First-principles data

Y2VB6 (P6/mmm) | r2SCAN meta-GGA | shear modulus 154 GPa | Young's modulus 359 GPa | Poisson ratio 0.16 | density 5.07 g/cm³ | hydrostatic bulk modulus 178 GPa | universal anisotropy index 0.14
Ca2Mg3Rh (R-3m) | r2SCAN meta-GGA | bulk modulus 46 GPa
Al$_{10}$Ru$_2$Y (Cmcm) | r2SCAN meta-GGA | resistivity times mean free path along worst axis 46.1 ×10⁻¹⁶ Ω m²
InBi$_3$S$_6$ (P2$_1$/m) | r²SCAN+rVV10 shifted to the HSE06 gap | refractive index at long wavelengths 3.19 | electronic permittivity 10.2 | refractive index at 589 nm 3.67 | birefringence at long wavelengths 0.253 | birefringence at 589 nm 0.442 | onset of direct absorption at 1 per μm 1.68 eV
calcium hafnate (P4/mbm) | r2SCAN meta-GGA | energy above hull 71 meV/atom | cohesive energy 6.98 eV/atom | density 6.83 g/cm³ | formation energy with spin-orbit coupling -3.581 eV/atom; vs experimental value: CaHfO3 (Pnma): formation enthalpy -433 kcal/mol (298 K)
BaAu2GaSn (P4/nmm) | r2SCAN meta-GGA | plasma frequency 4.49 eV | rms Fermi velocity 6.04 ×10⁵ m/s | resistivity times mean free path 17.7 ×10⁻¹⁶ Ω m² | lowest plasma frequency 2.36 eV | highest plasma frequency 5.24 eV | resistivity times mean free path along best axis 13.1 ×10⁻¹⁶ Ω m²
Y$_6$CaS$_8$ (Fm-3m) | r2SCAN meta-GGA | interband ε2 (3 eV) 0.26 | interband ε2 (5 eV) 4.7
Y$_6$AsP$_5$ (C2/m) | r2SCAN meta-GGA | nearest neighbours (Y–P) 2.82 Å | nearest neighbours (Y–As) 2.88 Å
Sr3USc2P6 (C2/m) | HSE06 hybrid DFT | calculated band gap 1.36 eV
W$_2$Ta (Cmcm) | r2SCAN meta-GGA | colour CIELAB (L*) 79 | colour CIELAB (a*) 2 | colour CIELAB (b*) 3 | colour CIELAB (C*) 4
C$_4$H$_6$CuO$_6$ (P2$_1$/c) | r²SCAN+rVV10 shifted to the HSE06 gap | refractive index at 589 nm (at 23° from c) 1.50 | refractive index at 589 nm (at 41° from a) 1.62 | refractive index at 589 nm (along b) 1.72
Al$_2$Ru$_2$La$_2$C (C2/m) | r2SCAN meta-GGA | elastic constant (C11) 86.3 GPa | elastic constant (C12) 68.7 GPa | elastic constant (C13) 42.2 GPa | elastic constant (C22) 160 GPa | elastic constant (C23) 64.9 GPa | elastic constant (C33) 156 GPa